Simulation summary

[r²SCAN with spin–orbit coupling] CsLiCu₂Cl₄ [I222]: valence spin splitting = 0.00 meV, conduction spin splitting = 0.00 meV
[r²SCAN with spin–orbit coupling] BaSrCaMgSi₂O₈ [P3m1]: valence spin splitting = 4 meV, conduction spin splitting = 0.00 meV
[r²SCAN with spin–orbit coupling] C₁₆H₂₈O₂S₂Si₄ [P1̄]: valence spin splitting = 0.00 meV, valence spin splitting coefficient α = 0.00 eV Å, conduction spin splitting = 0.00 meV, conduction spin splitting coefficient α = 0.00 eV Å
[r²SCAN with spin–orbit coupling] MgTiMoO6 [P42nm]: valence spin splitting = 0.00 meV, conduction spin splitting = 18 meV
[r²SCAN with spin–orbit coupling] C₅H₁₃N₃O₄S [P1̄]: valence spin splitting = 0.00 meV, valence spin splitting coefficient α = 0.00 eV Å, conduction spin splitting = 0.00 meV, conduction spin splitting coefficient α = 0.00 eV Å
[r²SCAN with spin–orbit coupling] S₂O₆I₂F₂ [P2₁2₁2₁]: valence spin splitting = 9 meV, valence spin splitting coefficient α = 0.06 eV Å, conduction spin splitting = 77 meV, conduction spin splitting coefficient α = 0.30 eV Å
[r²SCAN with spin–orbit coupling] Fr₂PtI₆ [Fm3̄m]: valence spin splitting = 0.00 meV, valence spin splitting coefficient α = 0.00 eV Å, conduction spin splitting = 0.00 meV, conduction spin splitting coefficient α = 0.00 eV Å
[r²SCAN with spin–orbit coupling] La₂YAgS₅ [Cmc2₁]: valence spin splitting = 0.00 meV, valence spin splitting coefficient α = 0.14 eV Å, conduction spin splitting = 0.00 meV
[r²SCAN with spin–orbit coupling] Cs₂CuAs [Cmcm]: valence spin splitting = 0.00 meV, valence spin splitting coefficient α = 0.00 eV Å, conduction spin splitting = 0.00 meV, conduction spin splitting coefficient α = 0.00 eV Å
[r²SCAN with spin–orbit coupling] HgPoI [C2/m]: valence spin splitting = 0.00 meV, valence spin splitting coefficient α = 0.00 eV Å, conduction spin splitting = 0.00 meV, conduction spin splitting coefficient α = 0.00 eV Å
[r²SCAN with spin–orbit coupling] Bi2AlSe2BrCl4 [P-1]: valence spin splitting = 0.00 meV, valence spin splitting coefficient α = 0.00 eV Å, conduction spin splitting = 0.00 meV, conduction spin splitting coefficient α = 0.00 eV Å
[r²SCAN with spin–orbit coupling] Sr8As3PBr4 [R-3m]: valence spin splitting = 0.00 meV, valence spin splitting coefficient α = 0.00 eV Å, conduction spin splitting = 0.00 meV, conduction spin splitting coefficient α = 0.00 eV Å
[r²SCAN with spin–orbit coupling] C₆N₃S₂F₈ [P1̄]: valence spin splitting = 0.00 meV, valence spin splitting coefficient α = 0.00 eV Å, conduction spin splitting = 0.00 meV, conduction spin splitting coefficient α = 0.00 eV Å
[r²SCAN with spin–orbit coupling] Cs₂ZrW₃O₁₂ [C2]: valence spin splitting = 2 meV, conduction spin splitting = 190 meV
[r²SCAN with spin–orbit coupling] Mg2Zr5O12 [P-1]: valence spin splitting = 0.00 meV, valence spin splitting coefficient α = 0.00 eV Å, conduction spin splitting = 0.00 meV, conduction spin splitting coefficient α = 0.00 eV Å
[r²SCAN with spin–orbit coupling] RbAgH₂Cl₄ [I222]: valence spin splitting = 0.00 meV, valence spin splitting coefficient α = 0.07 eV Å, conduction spin splitting = 0.00 meV
[r²SCAN with spin–orbit coupling] Bi₃O₃(AsO₄) [R3m]: valence spin splitting = 11 meV, valence spin splitting coefficient α = 0.14 eV Å, conduction spin splitting = 370 meV
[r²SCAN with spin–orbit coupling] BaAsS₃ [P2₁/c]: valence spin splitting = 0.00 meV, valence spin splitting coefficient α = 0.00 eV Å, conduction spin splitting = 0.00 meV, conduction spin splitting coefficient α = 0.00 eV Å
[r²SCAN with spin–orbit coupling] Cu₄TiS₄ [I4̄2m]: valence spin splitting = 1 meV, conduction spin splitting = 2 meV
[r²SCAN with spin–orbit coupling] Rb2Li14Pd3O14 [Immm]: valence spin splitting = 0.00 meV, valence spin splitting coefficient α = 0.00 eV Å, conduction spin splitting = 0.00 meV, conduction spin splitting coefficient α = 0.00 eV Å
[r²SCAN with spin–orbit coupling] CuTaF₆ [C2/m]: valence spin splitting = 0.00 meV, valence spin splitting coefficient α = 0.00 eV Å, conduction spin splitting = 0.00 meV, conduction spin splitting coefficient α = 0.00 eV Å
[r²SCAN with spin–orbit coupling] MgNbRuIn [F4̄3m]: valence spin splitting = 0.00 meV, conduction spin splitting = 0.00 meV, conduction spin splitting coefficient α = 0.11 eV Å
[r²SCAN with spin–orbit coupling] BaPtUO₆ [P3̄1c]: valence spin splitting = 0.00 meV, valence spin splitting coefficient α = 0.00 eV Å, conduction spin splitting = 0.00 meV, conduction spin splitting coefficient α = 0.00 eV Å
[r²SCAN with spin–orbit coupling] Ca₉B₂C₄Cl₈ [Cmcm]: valence spin splitting = 0.00 meV, valence spin splitting coefficient α = 0.00 eV Å, conduction spin splitting = 0.00 meV, conduction spin splitting coefficient α = 0.00 eV Å
[r²SCAN with spin–orbit coupling] Rb4SnSiS6 [Cm]: valence spin splitting = 0.00 meV, conduction spin splitting = 0.00 meV
[r²SCAN with spin–orbit coupling] Ba₃Se₄I₂ [C2/c]: valence spin splitting = 0.00 meV, valence spin splitting coefficient α = 0.00 eV Å, conduction spin splitting = 0.00 meV, conduction spin splitting coefficient α = 0.00 eV Å
[r²SCAN with spin–orbit coupling] C₈H₁₆Cl₂N₂OPtS [P1̄]: valence spin splitting = 0.00 meV, valence spin splitting coefficient α = 0.00 eV Å, conduction spin splitting = 0.00 meV, conduction spin splitting coefficient α = 0.00 eV Å
[r²SCAN with spin–orbit coupling] Na₂HTeSO₅F₃ [P2₁/c]: valence spin splitting = 0.00 meV, valence spin splitting coefficient α = 0.00 eV Å, conduction spin splitting = 0.00 meV, conduction spin splitting coefficient α = 0.00 eV Å
[r²SCAN with spin–orbit coupling] Rb₂LiYSb₂ [Ibam]: valence spin splitting = 0.00 meV, valence spin splitting coefficient α = 0.00 eV Å, conduction spin splitting = 0.00 meV, conduction spin splitting coefficient α = 0.00 eV Å
[r²SCAN with spin–orbit coupling] C₁₅H₁₄N₄O [P1̄]: valence spin splitting = 0.00 meV, valence spin splitting coefficient α = 0.00 eV Å, conduction spin splitting = 0.00 meV, conduction spin splitting coefficient α = 0.00 eV Å
[r²SCAN with spin–orbit coupling] Ag₄BiF₇ [C2/m]: valence spin splitting = 0.00 meV, valence spin splitting coefficient α = 0.00 eV Å, conduction spin splitting = 0.00 meV, conduction spin splitting coefficient α = 0.00 eV Å
[r²SCAN with spin–orbit coupling] RbTl₂NbBr₈ [P2/m]: valence spin splitting = 0.00 meV, valence spin splitting coefficient α = 0.00 eV Å, conduction spin splitting = 0.00 meV, conduction spin splitting coefficient α = 0.00 eV Å